Simulation summary

Formula	Symmetry	System	experiment	Method	Remark	Result
LaRhGe	P2_1/c	-	-	r²SCAN	-	volume 22 Å³ per atom
Al2O3: α-Al2O3 with 1 Cl and 1 N added, and 3 O removed, structure a66d29	-	-	-	our DFT code (PBEsol)	-	energy from the start -0.08 eV
orthorhombic sodium azanide	-	H self-interstitial	-	the study of a defect (r2SCAN, against HSE06's band edges)	-	defect's formation energy in mid-gap, under the growth that favours it -0.01 eV
Ni9Si4B2	I-42m	-	-	r²SCAN	-	net moment 0.0 μB per atom
Sr3SnSe4	R-3m	start: r²SCAN	-	G₀W₀@r2SCAN	-	least direct gap by G0W0 from r2SCAN 2.52 eV; excess of the least direct gap over the band gap by G0W0 from r2SCAN 0.00 eV
SrPd5	P6/mmm	(21-30) surface	-	r²SCAN	-	work function 3.8 eV
B-doped Ge (10^20.47 cm⁻³) grown at 900 °C	-	-	-	VASP (PBEsol)	in holes, at the solubility limit	log10 of the doping limit per cm³ 19.72
LaSF	P4/nmm	(211) surface	-	r2SCAN+D4	-	surface energy 0.9 J/m²
Ni3Be	Pm-3m	ISPIN = 1	-	GGA-PBE	-	density 7.62 g/cm³; cohesive energy 4.65 eV/atom; states at Fermi level 1.66 per eV per atom
Ca(pz-NH2)[Pt(CN)4]	-	-	-	our DFT code (rVV10)	-	binding of SO2 71.9 kJ/mol; binding of N2O 40.3 kJ/mol; density 1.49 g/cm³; largest sphere that passes 4.2 Å
LaMgSi	I4/mmm	-	-	r²SCAN	-	density 4.26 g/cm³; energy above competing phases 21 meV/atom; cohesive energy 4.02 eV/atom; states at Fermi level 0.43 per eV per atom
beta-tin(II) tungstate	-	-	-	r²SCAN	-	hole self-trapping energy 0.94 eV; depth of the self-trapped hole's level 2.54 eV
InP with 5.5×10¹⁶ cm⁻³ Cd at +0.6% strain	-	-	-	VASP (PBEsol)	the next with an even envelope	splitting to the next level 24.7 meV
YCo2B2	I4/mmm	-	-	GGA-PBE	-	density 6.40 g/cm³; energy above competing phases -61 meV/atom; cohesive energy 5.92 eV/atom; states at Fermi level 0.32 per eV per atom
Pd3Ag-covered Pd(111) subjected to −2% strain at T = 20 °C	-	-	-	VASP (RPBE)	-	d-band centre -1.59 eV; lowest exchange energy with the second layer 0.20 eV; CO adsorption energy -1.62 eV; CO coverage 0.50 ML
NdZnGa	P6_3mc	(0001) surface	-	RPBE	on the Nd side of (0001), with the saddle 0.57 eV below the gas	barrier to splitting gaseous N2 in RPBE 0.00 eV
H|Si1Ge1|H at +1% strain with 24.5×10¹² holes per cm²	-	-	-	Quantum ESPRESSO (PBE, charged gate)	-	Stark shift of the gap -31 meV
Hf2Se (dihafnium selenide)	P-3m1	-	-	r2SCAN+rVV10	-	volume 21 Å³ per atom
CrB-type yttrium monosilicide	-	-	density = 4.54 g/cm³ (BCr type)	r²SCAN	-	density 4.47 g/cm³; energy above competing phases -77 meV/atom; cohesive energy 5.29 eV/atom; states at Fermi level 0.48 per eV per atom
LaMo2As2	Immm	-	-	r²SCAN	-	density 7.87 g/cm³; energy above competing phases 236 meV/atom; cohesive energy 4.83 eV/atom; states at Fermi level 0.53 per eV per atom
barium–oxygen complex in Al9Ga27N36	-	-	-	VASP (HSE06 on PBE+U geometries)	-	level above the valence edge 1.041 eV; barrier to hole capture 0.193 eV; log10 of the hole capture coefficient -8.94 cm³/s; luminescence energy 2.26 eV
HgIBr (mercuric bromoiodide)	Pmmn	-	-	rev-vdW-DF2	-	net moment 0.0 μB per atom
Ir2Si	Pnma	(013) surface	-	r²SCAN	-	work function 5.2 eV
Nb-doped (10^20.6 cm⁻³) WS2 alloyed with 25% MoS2 and grown at 1025 °C with an anion share of 1	-	-	-	VASP (PBEsol with hybrid band edges)	-	log10 of the holes per cm³ 20.60; log10 of the solubility per cm³ 20.42; supersaturation 0.166 eV